DFT results

Pca2_1 HfO2:Mg with 3.12% Mg on the cation sublattice and 1.56% compensating plus 3.12% uncompensated V_O on the O sublattice (mechanically free, single Hf31MgO61 SQS, monodomain, long axis as 1, polarization as 3, sign of P taken from the fluorite reference) was studied in r2SCAN+rVV10 (remark: not checked against measurements), where its e33 equals -1.49 C/m2, its e31 equals -1.38 C/m2, its e32 equals -1.34 C/m2, its e15 equals -0.22 C/m2 and its e24 equals 0.59 C/m2. Within PBEsol, wurtzite ZnO with zirconium substituted on 2.08% of cation sites and a compensating cation-vacancy concentration of 2.08% of cation sites (stress-free, Zn46ZrO48 SQS supercell, one configuration, monodomain) (remark: not checked against measurements) is found to have an e33 of 1.34 C/m2, an e31 of -0.60 C/m2, an e15 of -0.46 C/m2 and an e31,eff of a substrate-clamped thin film of -1.30 C/m2. Within HSE06, polar orthorhombic Hf0.25Zr0.75O2 (space group 29) with a cation-site Ti fraction of 6.25% (mechanically free, single Zr23Hf7Ti2O64 SQS, monodomain, long axis as 1, polarization as 3, sign of P taken from the fluorite reference) (remark: not checked against measurements) is found to have an e33 of -1.73 C/m2, an e31 of -2.98 C/m2, an e32 of -2.13 C/m2, an e15 of -0.53 C/m2 and an e24 of 0.58 C/m2. Within PBEsol, polar orthorhombic (Pca21) HfO2 with Y on 12.5% of the cation sites and compensating vacancies on 3.12% of the O sites, with the dopants filling adjacent cation planes in turn, normal to the polar phase's b axis (stress-free, Hf28Y4O62 cell, single domain, axis 1 the long one and 3 along the polarization as counted from fluorite) (remark: not checked against measurements) is found to have an e33 of -0.99 C/m2, an e31 of -0.89 C/m2, an e32 of -1.19 C/m2, an e15 of 0.00 C/m2 and an e24 of 0.58 C/m2. beryllium- and germanium-codoped wurtzite GaN, with 25% and 25% of cation sites occupied, respectively (stress-free, Ga24Be12Ge12N48 SQS supercell, one configuration, monodomain) was studied in r2SCAN+rVV10 (remark: not checked against measurements), where its e33 equals 0.53 C/m2, its e31 equals -0.26 C/m2, its e15 equals -0.18 C/m2 and its e31,eff of a substrate-clamped thin film equals -0.38 C/m2. polar orthorhombic (Pca21) Hf0.25Zr0.75O2 with Ga on 12.5% of the cation sites and compensating vacancies on 3.12% of the O sites (stress-free, one quasi-random Zr21Hf7Ga4O62 cell, single domain, axis 1 the long one and 3 along the polarization as counted from fluorite) was studied in HSE06 (remark: not checked against measurements; the polar phase is strongly distorted), where its e33 equals -1.37 C/m2, its e31 equals -1.38 C/m2, its e32 equals -1.78 C/m2, its e15 equals -0.15 C/m2 and its e24 equals 0.67 C/m2. Within PBEsol, Al,H-codoped polar orthorhombic ZrO2 (Pca2₁) with Al on 3.12% of cation sites and H on 1.56% of anion sites (mechanically free, single Zr31AlO63H SQS, monodomain, long axis as 1, polarization as 3, sign of P taken from the fluorite reference) (remark: not checked against measurements) is found to have an e33 of -1.73 C/m2, an e31 of -1.65 C/m2, an e32 of -1.84 C/m2, an e15 of -0.28 C/m2 and an e24 of 0.79 C/m2. magnesium- and tin-codoped wurtzite GaN, with 16.7% and 16.7% of cation sites occupied, respectively (stress-free, Ga32Mg8Sn8N48 SQS supercell, one configuration, monodomain) was studied in r2SCAN+rVV10 (remark: not checked against measurements), where its e33 equals 1.09 C/m2, its e31 equals -0.51 C/m2, its e15 equals -0.35 C/m2 and its e31,eff of a substrate-clamped thin film equals -0.84 C/m2.